Calculated properties

Crystal	Symmetry	Case	Theory	Result
Ru2B3	P63/mmc, hexagonal	applied [11-20]–[0001] shear of +3.38%	r²SCAN	mean distance to the nearest neighbour 2.027 Å; shortest distance from Ru to its first shell of neighbours 2.157 Å; longest distance from Ru to its first shell of neighbours 2.226 Å
MgMnCu4Al2	P4/mmm, tetragonal	in the MgMnCu4Zn2 lattice	r²SCAN	mean distance to the nearest neighbour 2.565 Å; mean distance from the Al site to its first shell of neighbours 2.688 Å
MoAgCl6	R-3, rhombohedral	+2% [1-100] uniaxial strain, lateral dimensions fixed	r²SCAN	mean distance to the nearest neighbour 2.384 Å; shortest distance from Cl to its first shell of neighbours 2.333 Å; longest distance from Cl to its first shell of neighbours 2.353 Å
Ti2Cu2Co2ZnAl	P-4m2, tetragonal	in the Ti2Ir2Co2ZnAl lattice	r²SCAN	mean distance to the nearest neighbour 2.573 Å; mean distance from the Cu site to its 8 nearest neighbours 2.589 Å
ordered Ta0.8Nb0.2Mo	P4/mmm, tetragonal	applied [100]–[001] shear of +1.5%	r²SCAN	mean distance to the nearest neighbour 2.773 Å; shortest distance from Nb to its first shell of neighbours 2.771 Å; longest distance from Nb to its first shell of neighbours 2.801 Å
CaNiN (calcium nickel nitride)	P4/mmm, tetragonal	+1.6% [001] uniaxial strain, lateral dimensions fixed	r²SCAN	mean distance to the nearest neighbour 2.030 Å; shortest distance from Ca to its first shell of neighbours 2.522 Å; longest distance from Ca to its first shell of neighbours 2.522 Å
ordered Cd0.8Zn0.2S	R3m, rhombohedral	ε_biax = +2.4% in the (0001) plane, all other strains zero	r²SCAN	mean distance to the nearest neighbour 2.517 Å; shortest distance from Cd to its first shell of neighbours 2.565 Å; longest distance from Cd to its first shell of neighbours 2.577 Å
trigonal Se	P3121	+1.5% shear strain between [11-20] and [0001]	HSE06+D3	mean distance to the nearest neighbour 2.349 Å; shortest distance from Se to its first shell of neighbours 2.349 Å; longest distance from Se to its first shell of neighbours 2.351 Å
PdAuIn	Imma	on the lattice of NiAuIn	r²SCAN	mean distance to the nearest neighbour 2.629 Å; mean distance from the Pd site to its 10 nearest neighbours 2.657 Å
Na2PtC6N6	P-31m, trigonal	ε_biax = +1.5% in the (0001) plane, all other strains zero	HSE06	mean distance to the nearest neighbour 1.403 Å; shortest distance from C to its first shell of neighbours 1.156 Å; longest distance from C to its first shell of neighbours 1.156 Å
Ca8Ni3Pt	Pm, monoclinic	-2.4% [001] uniaxial strain, lateral dimensions fixed	r²SCAN	mean distance to the nearest neighbour 2.740 Å; shortest distance from Ni to its first shell of neighbours 2.353 Å; longest distance from Ni to its first shell of neighbours 2.539 Å
scheelite-type BaMoO4	I41/a	+3% uniaxial strain along [100], other dimensions held	HSE06	mean distance to the nearest neighbour 1.930 Å; shortest distance from Ba to its first shell of neighbours 2.761 Å; longest distance from Ba to its first shell of neighbours 2.865 Å
AuIn2SnBi	P3m1, trigonal	ε_biax = +3% in the (0001) plane, all other strains zero	r²SCAN	mean distance to the nearest neighbour 2.911 Å; shortest distance from Sn to its first shell of neighbours 2.991 Å; longest distance from Sn to its first shell of neighbours 3.416 Å
Nb2MoAl12	Cm, monoclinic	+1% [010] uniaxial strain, lateral dimensions fixed	r²SCAN	mean distance to the nearest neighbour 2.653 Å; shortest distance from Mo to its first shell of neighbours 2.588 Å; longest distance from Mo to its first shell of neighbours 2.841 Å
HfAlGe	Cmcm, orthorhombic	ε_biax = +1.5% in the (001) plane, all other strains zero	r²SCAN	mean distance to the nearest neighbour 2.742 Å; shortest distance from Hf to its first shell of neighbours 2.748 Å; longest distance from Hf to its first shell of neighbours 3.345 Å
Mn2FeCoC4	I-4, tetragonal	-3.6% [001] uniaxial strain, lateral dimensions fixed	PBEsol	mean distance to the nearest neighbour 1.804 Å; shortest distance from Fe to its first shell of neighbours 1.796 Å; longest distance from Fe to its first shell of neighbours 1.796 Å
Sn2Hg2S3Te	R3m	on the lattice of Pb2Hg2S3Te	r²SCAN	mean distance to the nearest neighbour 2.689 Å; mean distance from the Sn site to its first shell of neighbours 2.924 Å
Au3Ag6Sn2Bi	P3m1, trigonal	in the Ni3Ag6Sn2Bi lattice	r²SCAN	mean distance to the nearest neighbour 2.754 Å; mean distance from the Au site to its first shell of neighbours 2.994 Å
Al3Te4	C2/m, monoclinic	in the Sc3Te4 lattice	r²SCAN	mean distance to the nearest neighbour 2.857 Å; mean distance from the Al site to its 6 nearest neighbours 2.923 Å
Ca4HfPtO8	P2/m	-4.5% biaxial strain in the (010) plane, other dimensions held	r²SCAN	mean distance to the nearest neighbour 2.097 Å; shortest distance from Hf to its first shell of neighbours 2.013 Å; longest distance from Hf to its first shell of neighbours 2.095 Å
Pb2PtO2F2	I4/mmm, tetragonal	in the Ba2PtO2F2 lattice	r²SCAN	mean distance to the nearest neighbour 2.389 Å; mean distance from the Pb site to its 8 nearest neighbours 2.728 Å
Ti5Pb	Cmmm, orthorhombic	ε_biax = +1% in the (001) plane, all other strains zero	r²SCAN	mean distance to the nearest neighbour 2.864 Å; shortest distance from Ti to its first shell of neighbours 2.851 Å; longest distance from Ti to its first shell of neighbours 3.132 Å
FeMn3Ni3	R3m, rhombohedral	in the FePt3Ni3 lattice	PBEsol	mean distance to the nearest neighbour 2.573 Å; mean distance from the Mn site to its 12 nearest neighbours 2.633 Å
Cu2GeS3 (copper germanium sulfide)	Imm2, orthorhombic	ε_biax = +1.5% in the (001) plane, all other strains zero	r²SCAN	mean distance to the nearest neighbour 2.267 Å; shortest distance from Cu to its first shell of neighbours 2.293 Å; longest distance from Cu to its first shell of neighbours 2.335 Å
YTiPt6	P4/mmm, tetragonal	applied [110]–[001] shear of +3.38%	r²SCAN	mean distance to the nearest neighbour 2.745 Å; shortest distance from Y to its first shell of neighbours 2.838 Å; longest distance from Y to its first shell of neighbours 2.967 Å
ordered Hf0.5Zr0.5SnSeTe3	Pm, monoclinic	in the HfZrTi2Se2Te6 lattice	rev-vdW-DF2	mean distance to the nearest neighbour 2.767 Å; mean distance from the Sn site to its 6 nearest neighbours 2.873 Å
Sc2Ge2O7 (scandium pyrogermanate)	C2/c, monoclinic	in the Al2Ge2O7 lattice	r²SCAN	mean distance to the nearest neighbour 1.766 Å; mean distance from the Sc site to its 5 nearest neighbours 2.009 Å
ordered AlAs0.5Sb0.5	Aem2, orthorhombic	in the Ga2AsSb lattice	r²SCAN	mean distance to the nearest neighbour 2.506 Å; mean distance from the Al site to its 4 nearest neighbours 2.558 Å
Ru3Ga	Fm-3m, cubic	in the Co3Ga lattice	r²SCAN	mean distance to the nearest neighbour 2.457 Å; mean distance from the Ru site to its 8 nearest neighbours 2.457 Å
Pt3Ag5	Cmmm, orthorhombic	applied [100]–[010] shear of +2.25%	r²SCAN	mean distance to the nearest neighbour 2.799 Å; shortest distance from Pt to its first shell of neighbours 2.764 Å; longest distance from Pt to its first shell of neighbours 2.932 Å
Hf4Co3Au	Pm, monoclinic	in the Hf4Pt3Au lattice	r²SCAN	mean distance to the nearest neighbour 2.734 Å; mean distance from the Co site to its 9 nearest neighbours 2.808 Å
Cu4Al2InBS8	C2, monoclinic	ε_biax = +1% in the (001) plane, all other strains zero	r²SCAN	mean distance to the nearest neighbour 2.194 Å; shortest distance from Cu to its first shell of neighbours 2.279 Å; longest distance from Cu to its first shell of neighbours 2.427 Å